| Compound | Symmetry | System | Theory | Ionisation energy [eV] |
|---|---|---|---|---|
| C12H12CdI2N6 | P-1 | (001) surface, ending in H over CN, from the bulk band edges | r2SCAN+rVV10 | 5.4 |